Q: What does r²SCAN give for Pt2GaBi (space group P21/m)?
A: The field gradient Vzz (Pt) is -16.8 ×10²¹ V/m² and the field gradient's asymmetry (Pt) is 0.30.

Task: estimate the r²SCAN result for CaPtBi (space group P63mc, hexagonal).
Answer: field gradient Vzz (Pt) 8.36 ×10²¹ V/m² and field gradient's asymmetry (Pt) 0.00

Q: What does r²SCAN give for Ca2RhPt2 (space group Immm, orthorhombic)?
A: The field gradient Vzz (Pt) is -17.8 ×10²¹ V/m² and the field gradient's asymmetry (Pt) is 0.86.

Task: estimate the r²SCAN result for La2Cu4AuSi3 (space group P-4m2, tetragonal).
Answer: field gradient Vzz (Au) 26.1 ×10²¹ V/m² and field gradient's asymmetry (Au) 0.00